Compound, System, Method, Remark, Atoms-in-molecules (AIM) charge on Ru in the ground state [e], "Final-state partial charge on Ru from Bader analysis, including the charge of the core hole [e]"
"H-covered Ru(0001) (θ = 1 ML, fcc sites)", "surface Ru atom (bonded to 2 H and 9 Ru, and to Br of the adsorbate; level with the adsorbate-free surface's top heavy atom; one of 3 alike) beside reacted Br2 (split into 2 × Br (on Ru)), adsorbed at a surface density of 0.99 × 10¹⁴ per cm²", r2SCAN on r2SCAN+rVV10 geometries, other products may be lower, 0.19, -0.12